- Sr5W3O14 (Cc): py-sc-fermi, on r2SCAN's energies with HSE06's band edges (remark: or more) common logarithm of the dissolved donor density ND in atoms per cubic centimetre 20.9
- CaGeO3 (Cmcm), put: Y, on: Ca, density: saturated, kelvin: 300, level: hse06-edges: py-sc-fermi, on r2SCAN's energies with HSE06's band edges common logarithm of the dissolved donor density ND in atoms per cubic centimetre 19.2